| Crystal | Space group | System | Theory | Remark | Result |
|---|---|---|---|---|---|
| 4H-SiC | #186 | O–C defect pair (O_{i}–C_{i}), spin state with total moment 1 μB for defect charge -1 and 0 μB for defect charge -2 | DD-r2SCAN | such values missed their lab check | energy released on relaxing charge state -1 from the equilibrium geometry of charge state -2 to its own 0.90 eV; Huang–Rhys factor on the q = -1 potential energy surface, starting from the q = -2 structure 21; effective mode energy in charge state -1, one-dimensional -1/-2 configuration coordinate 40 meV; energy released on relaxing charge state -2 from the equilibrium geometry of charge state -1 to its own 0.56 eV; Huang–Rhys factor on the q = -2 potential energy surface, starting from the q = -1 structure 9.3; effective mode energy in charge state -2, one-dimensional -1/-2 configuration coordinate 55 meV |
| α-Al2O3 | R-3c | Ge on Al's site next to a vacancy of O, net spin 0 μB at charge -1 and 1 μB at charge -2 | DFT-HSE06 | such values missed their lab check | energy released on relaxing charge state -1 from the equilibrium geometry of charge state -2 to its own 1.61 eV; energy released on relaxing charge state -2 from the equilibrium geometry of charge state -1 to its own 2.13 eV |